Computed values

formula; system; method; remark; result
CH2CN adsorbed on Al/Ru-terminated RuAl(110); -; r2SCAN+rVV10//rev-vdW-DF2; "the same calculation in rev-vdW-DF2 missed its lab check; the slab's lower magnetic state isn't used"; E_form (ref. CH4(g), NH3(g), H2(g)) 2.52 eV
NiCp adsorbed on Ni/Si-terminated NiSi(111) precovered with 10.4 O per nm²; surface cell area 1.16 nm²; rev-vdW-DF2; "this method missed its lab check on clean surfaces; the layer has a lower arrangement that the search missed; the search may have missed a lower arrangement of the layer; may include a further rebuilding of the surface"; "energy of formation from Ni(s), CH4(g) and H2(g) 4.89 eV; adsorption energy penalty vs. the clean surface (positive = weaker binding) 0.82 eV"
COOH on the (321) surface of molybdenum precovered with 5.4 iodine atoms per nm²; surface cell area 1.11 nm²; r2SCAN+rVV10//rev-vdW-DF2; the same calculation in rev-vdW-DF2 missed its lab check on clean surfaces; "E_form (ref. H2O(g), CH4(g), H2(g)) 1.48 eV; adsorption energy penalty vs. the clean surface (positive = weaker binding) 1.06 eV"
AlClI3 on Al-terminated D0₂₃-ZrAl3(110); -; RPBE//rev-vdW-DF2; "the same calculation in rev-vdW-DF2 missed its lab check; some starts fell apart, so it may be short-lived"; formation energy (reference phases: Al(s), HCl(g), HI(g), H2(g)) -4.78 eV
SiH3SiH2 adsorbed on an IrSi(011) slab (axes b < a < c), Si-terminated and precovered with 8.9 Cl per nm²; surface cell area 1.57 nm²; optB88-vdW//rev-vdW-DF2; the same calculation in rev-vdW-DF2 missed its lab check on clean surfaces; energy of formation from SiH4(g) and H2(g) -1.00 eV
O vacancy in the near-interface region of SiO2 on polar-face Al0.25Ga0.75N; 1.0 Å into the amorphous SiO2 from interface 1, the metal face, (0001), of Al0.25Ga0.75N against SiO2, at a site bonded to 1 Al + 1 Si, Fermi level at the VBM of Al0.25Ga0.75N, against O2 molecules; r²SCAN; "one site in one model; not checked against measurements"; "ΔE_f, charge state +1 4.53 eV; ΔE_f, charge state 0 5.90 eV; ΔE_f, charge state -2 12.60 eV"
Ti(CH3)Cp adsorbed on Si/Ti-terminated Ti5Si3(0001); -; r2SCAN+rVV10//rev-vdW-DF2; "the same calculation in rev-vdW-DF2 missed its lab check; run without spin, with rev-vdW-DF2's change with spin added; the program warned about an electronic state"; energy of formation from Ti(s), CH4(g) and H2(g) 3.83 eV
H_i near the a-La2O3/a-SiO2 interface; 4.0 Å from interface 1 in a-La2O3, bonded to 1 O for q = +2 and to 2 La for q = -1, E_F at the VBM of a-La2O3, relative to H2 molecules; r²SCAN; "one site in one model; the H stays a proton, with its electrons on the stack's own atoms; a charge may be bound only by the small cell; not checked against measurements"; ΔE_f, charge state 0 0.75 eV
Mo(cyclo[CCHCHCHCHCH]) adsorbed on Si-terminated Mo3Si(110) precovered with 17.7 Si per nm²; surface cell area 1.35 nm²; r2SCAN+rVV10//rev-vdW-DF2; "the same calculation in rev-vdW-DF2 missed its lab check on clean surfaces; the surface itself rearranges; the layer rearranges into a lower form than its reference; the search may have missed a lower arrangement of the layer"; "energy of formation from Mo(s), CH4(g) and H2(g) 6.18 eV; adsorption energy penalty vs. the clean surface (positive = weaker binding) -0.48 eV"
O interstitial near the interfaces of Hf0.5Zr0.5O2 on SiO2 on Si(001); 0.6 Å into the Si from interface 1, the upper (001) face of Si against SiO2, bonded to 2 Si at charge 0, bonded to 2 Si at charge -2, Fermi level at the VBM of Si, against O2 molecules; HSE; "one site in one model; its rebonding leaves an atom further out short of a bond; not converged with the cell's size; its depth differs with its charge; not checked against measurements"; "ΔE_f, charge state -1 -2.64 eV; ΔE_f, charge state -2 -1.77 eV"
V_Ga near the interface of Al2O3 on Ga-terminated GaAs(001); 6.1 Å into the GaAs from interface 1, the upper cation-terminated (001) face of GaAs against Al2O3, at a site bonded to 4 As, Fermi level at the VBM of GaAs, against α-Ga; HISS; "one site in one model; not converged with the cell's size; a hybrid's energy for a metal is a doubtful reference; not checked against measurements"; "ΔE_f, charge state -2 5.34 eV; ΔE_f, charge state -3 6.21 eV"
an O vacancy near the interface of HfO2/SiO2 on Si0.75Ge0.25(001) strained to Si; 0.9 Å into the amorphous SiO2 from interface 1, the upper (001) face of Si0.75Ge0.25 against SiO2, at a site bonded to 2 Si, Fermi level at the VBM of Si0.75Ge0.25, against O2 molecules; r²SCAN; "one site in one model; not checked against measurements"; ΔE_f, charge state 0 5.43 eV
Ga on Hf's site near the interface of amorphous HfO2 on amorphous InGa3Zn2O8; 1.9 Å into the amorphous HfO2 from interface 1, at a site bonded to 6 O, Fermi level at the VBM of amorphous InGa3Zn2O8, against α-Ga and hcp Hf; r²SCAN; "one site in one model; not converged with the cell's size; not checked against measurements"; ΔE_f, charge state +1 5.85 eV
near-interface O interstitial in the o-Hf0.5Zr0.5O2(100)/a-Al2O3 stack; 4.4 Å into the amorphous Al2O3 from interface 1, bonded to 3 Al at charge 0, bonded to 3 Al at charge -2, Fermi level at the VBM of orthorhombic Hf0.5Zr0.5O2, against O2 molecules; HSE; "one site in one model; not converged with the cell's size; its depth differs with its charge; not checked against measurements"; ΔE_f, charge state -2 5.84 eV
Al(iPr-amd)(C2H5) adsorbed at the Al-terminated NiAl(100) surface; iPr-amd: N,N'-diisopropylacetamidinate; optB88-vdW//rev-vdW-DF2; the same calculation in rev-vdW-DF2 missed its lab check; formation energy (reference phases: Al(s), CH4(g), NH3(g), H2(g)) 4.15 eV
B_Si near the SiO2/Si3N4 interface; 0.8 Å into the amorphous SiO2 from interface 2, at a site bonded to 1 N + 3 O, Fermi level at the VBM of amorphous Si3N4, against α-rhombohedral B and Si; HSE; "one site in one model; not checked against measurements"; "ΔE_f, charge state +1 3.74 eV; ΔE_f, charge state 0 3.17 eV; ΔE_f, charge state -1 3.54 eV"
O_i near the a-Al2O3/a-InGa3Zn2O8 interface; 2.2 Å into the amorphous InGa3Zn2O8 from interface 1, bonded to 1 Al + 1 In + 1 Zn at charge +2, bonded to 2 Al + 1 Ga + 1 Zn at charge -2, Fermi level at the VBM of amorphous InGa3Zn2O8, against O2 molecules; r²SCAN; "one site in one model; not converged with the cell's size; its depth differs with its charge; not checked against measurements"; ΔE_f, charge state -1 2.40 eV
interstitial O in amorphous Ga-Zn oxide (Ga:Zn = 1:1); at a site where it rests at charge 0 as a peroxide ion, with O bonded to Zn at 1.96 Å, Zn at 2.07 Å, and O bonded to Zn at 2.03 Å, Zn at 2.16 Å, Zn at 2.19 Å, Zn at 2.42 Å, Fermi level at the conduction band minimum, against ½O2; HSE; "a learned potential made the glass; not checked against measurements, and a related check on crystals missed; a single hole may be bound too weakly; one site in one model; may include the glass's own relaxation; a lower form of another sort isn't counted"; ΔE_f (charge -1) -0.18 eV
near-interface V_Ge in a SiO2/Si0.5Ge0.5(001) stack (Si0.5Ge0.5 strained to the Si lattice); E_F at the VBM of Si0.5Ge0.5, vs. Ge, 2.1 Å into the Si0.5Ge0.5 from interface 1, site bonded to 2 Ge + 2 Si; r²SCAN; "one site in one model; the defect moves or rebonds away from this site; includes a wider rearrangement of the stack; its rebonding leaves an atom further out short of a bond; not checked against measurements"; ΔE_f, charge state 0 1.73 eV
adsorbed CH3CHI on Ru(0001) with preadsorbed CH3 at 5.9 per nm²; surface cell area 1.02 nm²; optB88-vdW//rev-vdW-DF2; "the same calculation in rev-vdW-DF2 missed its lab check on clean surfaces; an adsorbed state may be short-lived"; "E_form (ref. CH4(g), HI(g), H2(g)) 0.96 eV; adsorption energy penalty vs. the clean surface (positive = weaker binding) -1.04 eV"
interstitial C near the interface between nitrided SiO2 and the polar faces of 4H-SiC; 5.6 Å into the amorphous SiO2 from interface 2, the C face, (000-1), of 4H-SiC against nitrided SiO2, bonded to 2 O + 1 Si at charge +2, bonded to 1 O + 2 Si at charge -2, Fermi level at the VBM of 4H-SiC, against graphite; HISS; "one site in one model; includes a wider rearrangement of the stack; its rebonding leaves an atom further out short of a bond; involves a charge that breaks a bond of the interface's own; the defect moves or rebonds away from this site; not converged with the cell's size; not checked against measurements"; ΔE_f, charge state -1 7.41 eV
PH adsorbed on the Rh(100) surface; -; optB88-vdW//rev-vdW-DF2; the same calculation in rev-vdW-DF2 missed its lab check; energy of formation from PH3(g) and H2(g) -2.95 eV
cyclo[C(CHCH2)CHCHCHCH] adsorbed on Ni-terminated δ-Ni2Si(100) (axes b < a < c) precovered with 15.3 Si per nm²; surface cell area 1.05 nm²; rev-vdW-DF2; this method missed its lab check on clean surfaces; "energy of formation from CH4(g) and H2(g) 7.08 eV; adsorption energy penalty vs. the clean surface (positive = weaker binding) 1.06 eV"
interstitial H at the interfaces of Si3N4 on both polar surfaces of Al0.25Ga0.75N; 0.1 Å into the amorphous Si3N4 from interface 2, the N face, (000-1), of Al0.25Ga0.75N against Si3N4, bonded to 1 N at charge +1, bonded to 1 Si at charge -1, Fermi level at the VBM of Al0.25Ga0.75N, against H2 molecules; HISS; "one site in one model; not checked against measurements"; "ΔE_f, charge state +1 -3.90 eV; ΔE_f, charge state -1 3.08 eV"
cyclo[CH(SiI2)CHCHCHCH] adsorbed on the mixed Sc/Si termination of ScSi(010), axes labelled c < a < b; -; rev-vdW-DF2; "this method missed its lab check; some starts fell apart, so it may be short-lived"; formation energy ΔE_f with respect to gaseous HI, SiH4, CH4 and H2 1.60 eV
NbCp adsorbed on Si-terminated NbSi2(10-12) precovered with 15.6 Si per nm²; surface cell area 1.53 nm²; optB88-vdW//rev-vdW-DF2; "the same calculation in rev-vdW-DF2 missed its lab check on clean surfaces; the layer is metastable"; "energy of formation from Nb(s), CH4(g) and H2(g) 3.59 eV; adsorption energy penalty vs. the clean surface (positive = weaker binding) 0.27 eV"
Al(acac)(CH3) adsorbed on Al/Cu-terminated θ-CuAl2(101); acac: acetylacetonate; optB88-vdW//rev-vdW-DF2; the same calculation in rev-vdW-DF2 missed its lab check; formation energy (reference phases: Al(s), CH4(g), H2O(g), H2(g)) 2.32 eV
SiHCl2 adsorbate on Si-terminated TaSi2(10-12) bearing 17.7 Ta atoms nm⁻²; surface cell area 1.53 nm²; rev-vdW-DF2; "this method missed its lab check on clean surfaces; an adsorbed state may be short-lived; the layer has a lower arrangement that the search missed"; E_form (ref. HCl(g), SiH4(g), H2(g)) -4.03 eV
CH3CH2CH2/Ni2Al3(10-11) (Al-terminated); -; rev-vdW-DF2; this method missed its lab check; energy of formation from CH4(g) and H2(g) 1.03 eV
adsorbed HCO on Ir(111) with preadsorbed CH2CHCH2 at 2.9 per nm²; surface cell area 1.03 nm²; rev-vdW-DF2; this method missed its lab check on clean surfaces; "E_form (ref. CH4(g), H2O(g), H2(g)) 1.17 eV; adsorption energy penalty vs. the clean surface (positive = weaker binding) 0.03 eV"
SiH2I adsorbed on Si-terminated tetragonal MoSi2(112) precovered with 3.6 (Cp) per nm²; surface cell area 1.65 nm²; RPBE//rev-vdW-DF2; "the same calculation in rev-vdW-DF2 missed its lab check on clean surfaces; the layer rearranges into a higher form than its reference, and a lower one may exist; the search may have missed a lower arrangement of the layer"; E_form (ref. SiH4(g), HI(g), H2(g)) 0.42 eV
missing O atom near the interface of amorphous ZrO2 with amorphous Al2O3; z = 4.1 Å into a-Al2O3 (z = 0 at interface 1), bonding neighbors: 3 Al, E_F = 0 at the a-ZrO2 VBM, O2 molecules as chemical potential reference; r²SCAN; "one site in one model; a nearby site is lower; a lower state of another sort isn't counted; a lower structure may be missing; not checked against measurements"; ΔE_f, charge state +2 0.09 eV